Computed values

Q: What does HSE06 give for a chemically disordered alloy of CdS1−xSex (x = 0.114) (No. 186)?
A: The calculated VBM–CBM gap is 2.13 eV.

Task: estimate the HSE06 result for a chemically disordered alloy of Cu2CdSn0.25Ge0.75Se4 (No. 121).
Answer: calculated VBM–CBM gap 0.80 eV